Computed values

Formula	System	Method	Remark	Result
OH- and NH-terminated β-Si3N4(0001) (6.0 OH/nm², 6.0 NH/nm²)	reaction O-H* + HfCl4 → O-HfCl3* + HCl, supercell area of 1.50 nm²	ωB97M-V//r2SCAN+rVV10	r2SCAN+rVV10 missed its lab check on barriers; a lower path may exist; the slab has a lower form	transition-state energy (relative to the separated reactants) -0.01 eV
amorphous SiO2 film surface with an areal OH density of 4.1/nm²	reaction O-H* + Hf(NMe2)4 → O-Hf(NMe2)3* + HNMe2 (Hf(NMe2)4 = tetrakis(dimethylamido)hafnium) at a full inhibitor layer of 1,3-dimethylimidazol-2-ylidene (bound by IMe + H* → C5H9N2*; 0.7 per nm²), supercell area of 1.45 nm²	r2SCAN+rVV10	not checked against measurements; from a constrained structure, not a true saddle; one patch of a glass that a learned potential made; the slab has a lower form	transition-state energy (relative to the separated reactants) -0.86 eV; activation barrier (from the adsorbed state) 0.55 eV
amorphous Al2O3 film surface with an areal OH density of 7.2/nm²	reaction O-H* + MoCl5 → O-MoCl4* + HCl at a full inhibitor layer of pyrrole (bound by pyrrole + OH* → C4H4N* + H2O; 2.7 per nm²), less one molecule per cell,, supercell area of 1.11 nm²	HSE06-D3(BJ)//r2SCAN+rVV10	not checked against measurements; an unconfirmed saddle; one patch of a glass that a learned potential made; the slab has a lower form	transition-state energy (relative to the separated reactants) -1.04 eV; shift of the transition-state energy by the inhibitor (inhibited less uninhibited surface, each at its best site) 0.40 eV
clean Ru(0001) surface	reaction HfCl4 → HfCl4* (between the inhibitors) at a full inhibitor layer of pivalic acid (bound by tBuCOOH → C5H9O2* + ½ H2; 3.8 per nm²), less one molecule per cell,, supercell area of 1.57 nm²	rev-vdW-DF2//r2SCAN+rVV10	not checked against measurements; the inhibitors move aside, over an unknown barrier; the top may be a constrained point on the way into the layer	transition-state energy (relative to the separated reactants) 0.27 eV; activation barrier (from the adsorbed state) 0.72 eV
clean W(110) surface	reaction [C5H14NSi]* + Hf(OtBu)4 → OtBu* + [C5H14NSi]Hf(OtBu)3* (Hf(OtBu)4 = tetrakis(tert-butoxo)hafnium) at a full inhibitor layer of (dimethylamino)trimethylsilane (bound by SiMe3(NMe2) → SiC5H14N* + ½ H2; 2.0 per nm²), supercell area of 1.48 nm²	r2SCAN+rVV10	not checked against measurements; from a constrained structure, not a true saddle	transition-state energy (relative to the separated reactants) 2.28 eV; activation barrier (from the adsorbed state) 3.06 eV
amorphous HfO2 film surface with an areal OH density of 6.7/nm²	reaction O-[C4H12NSi]* + Hf(OtBu)4 → O-Hf(OtBu)3* + [C4H12NSi]OtBu (Hf(OtBu)4 = tetrakis(tert-butoxo)hafnium) at a full inhibitor layer of bis(dimethylamino)dimethylsilane (bound by SiMe2(NMe2)2 + H* → SiC4H12N* + C2H7N; 1.7 per nm²), supercell area of 1.19 nm²	r2SCAN+rVV10	not checked against measurements; from a constrained structure, not a true saddle; one patch of a glass that a learned potential made	transition-state energy (relative to the separated reactants) 1.24 eV
clean Cu(111) surface	reaction HfCpCl3 → HfCl3* + C5H5* (HfCpCl3 = trichloro(cyclopentadienyl)hafnium) at a full inhibitor layer of aniline (bound by aniline → C6H6N* + ½ H2; 5.4 per nm²), less one molecule per cell,, supercell area of 1.48 nm²	optB88-vdW//r2SCAN+rVV10	not checked against measurements; the top may be a constrained point on the way into the layer	transition-state energy (relative to the separated reactants) 1.88 eV; activation barrier (from the adsorbed state) 2.61 eV; shift of the transition-state energy by the inhibitor (inhibited less uninhibited surface, each at its best site) 1.70 eV
O-covered TiN(111) (1 ML O in the sites the next N layer would occupy), 1/3 of the O carrying H	reaction O-H* + Hf(NO3)4 → O-Hf(NO3)3* + HNO3, supercell area of 0.93 nm²	optB88-vdW//r2SCAN+rVV10	r2SCAN+rVV10 missed its lab check on barriers; a lower path may exist	transition-state energy (relative to the separated reactants) -0.68 eV